Formula, Symmetry, Method, Inverse range of the screening [Å⁻¹]
ordered Cd0.25Zn0.75Se, P-43m, a fit to the RPA's screening (on r2SCAN's bands), 1.20